Calculated properties

| Compound | Symmetry | System | Method | Result |
|---|---|---|---|---|
| HfSe3O9 | Cc | - | r2SCAN shifted to the HSE06 gap | RI (long-wavelength limit) 1.81; optical dielectric constant 3.27; RI at 589 nm 1.84; birefringence Δn at long wavelengths 0.038; birefringence at a wavelength of 589 nm 0.043; Abbe number 35 |
| Mg2Pd9Te | P4/mmm | - | r²SCAN | Pd 4d PDOS per atom integrated over occupied states 9.4; Pd 4d-band center vs. EF (occupied states) -2.59 eV; Te 5s PDOS per atom integrated over occupied states 1.8; Te 5s-band center vs. EF (occupied states) -12.30 eV; Te 5p PDOS per atom integrated over occupied states 3.8; Te 5p-band center vs. EF (occupied states) -5.47 eV |
| HfZrSb (hafnium zirconium antimonide) | P4/nmm | Sb-121 Mossbauer data | r²SCAN | isomeric shift of Sb referred to InSb 2.54 mm/s; Sb Mössbauer quadrupole coupling constant e²qQ 0.87 mm/s; zz component of the Sb electric-field-gradient tensor in its principal axis system -1.98 ×10²¹ V/m²; EFG asymmetry parameter η at the Sb site 0.00 |
| TlNiVBr6 (thallium nickel vanadium bromide) | C2 | - | r2SCAN+U+rVV10 | formation energy relative to the convex hull 45 meV/atom; mass per unit volume 4.88 g/cm³; spin-orbit-corrected formation energy per atom -0.838 eV/atom |